Simulation summary

At the HLE17 level, a neutral aluminum monovacancy (V_Al) (site 3 of 4) in monoclinic GaAl4B3N8 (Cm) (48-atom cell) shows a cell spin magnetic moment of 2.998 μ_B and a largest local spin magnetic moment μ_spin of 0.649 μ_B.
According to DFT (PBEsol), oxygen-site bromine (Br_O) (site 3 of 8) in triclinic SiO2 (P1) (1 in 32) has a cell spin magnetic moment of 1 μ_B and a largest local spin magnetic moment μ_spin of 0.140 μ_B.
According to r2SCAN+SOC, a neutral Sc vacancy (site 2 of 2) in YScN2 (Pmmm) (24-atom cell) (remark: doubtful: the moment doesn't fit the electron count, so bands are partly filled on this k-mesh) has a cell spin magnetic moment of 2.728 μ_B, a largest local spin magnetic moment μ_spin of 0.339 μ_B and a maximum absolute m_orb over all atomic sites of 0.001 μ_B.
According to DFT (r2SCAN), Re substituting for In (site 1 of 2) in bixbyite In2O3 (Ia-3) (1 in 16) (remark: doubtful: the moment doesn't fit the electron count, so bands are partly filled on this k-mesh) has a cell spin magnetic moment of 2.963 μ_B and a largest local spin magnetic moment μ_spin of 2.497 μ_B.